{"formula": "Mo(N(CH3)2)2N adsorbed on Mo/N-terminated β-Mo2N(001)", "xc": "optB88-vdW//rev-vdW-DF2", "remark": "the same calculation in rev-vdW-DF2 missed its lab check", "formation energy (against Mo(s), CH4(g), NH3(g) and H2(g)) [eV]": 1.16}
{"formula": "C2H5/t-WSi2(112) (Si-terminated)", "xc": "rev-vdW-DF2", "remark": "this method missed its lab check", "formation energy (against CH4(g) and H2(g)) [eV]": 0.16}
{"formula": "NH adsorbed on Rh(111) precovered with 6.0 NH per nm²", "case": "1.01 nm² cell", "xc": "r²SCAN+rVV10//rev-vdW-DF2", "remark": "the same calculation in rev-vdW-DF2 missed its lab check on clean surfaces; the slab's lower magnetic state isn't used", "formation energy (against NH3(g) and H2(g)) [eV]": 0.40, "change in adsorption energy from the clean surface (positive if weaker) [eV]": 0.68}
{"formula": "O vacancy near the amorphous Al2O3/amorphous InGaZnO4 interface", "case": "0.2 Å into the amorphous InGaZnO4 from interface 1, at a site bonded to 1 Al + 1 Ga + 1 Zn, Fermi level at the VBM of amorphous InGaZnO4, against O2 molecules", "xc": "HISS", "remark": "one site in one model; a lower structure may be missing; not checked against measurements", "formation energy (charge +2) [eV]": -2.75}
{"formula": "one F atom replacing one O atom in amorphous In-Zn oxide (In:Zn atomic ratio 1:1)", "case": "at an O site originally bonded to Zn at 1.95 Å, In at 2.05 Å, In at 2.11 Å, Fermi level at the conduction band minimum, against ½F2 and ½O2", "xc": "DD-PBE0", "remark": "a learned potential made the glass; not checked against measurements; one site in one model", "formation energy (charge +1) [eV]": -1.05}
{"formula": "CH3CHCHC on the mixed aluminum/iridium-terminated IrAl (110) surface", "xc": "r²SCAN+rVV10//rev-vdW-DF2", "remark": "the same calculation in rev-vdW-DF2 missed its lab check", "formation energy (against CH4(g) and H2(g)) [eV]": 4.28}
{"formula": "Ta(cyclo[CCHCHCHCH])Cp adsorbed on Si-terminated TaSi2(10-12)", "xc": "rev-vdW-DF2", "remark": "this method missed its lab check", "formation energy (against Ta(s), CH4(g) and H2(g)) [eV]": 9.31}
{"formula": "W(CH3)Cl5 adsorbed on the W(110) surface", "xc": "rev-vdW-DF2", "remark": "this method missed its lab check; some starts fell apart, so it may be short-lived", "formation energy (against W(s), CH4(g), HCl(g) and H2(g)) [eV]": -3.35}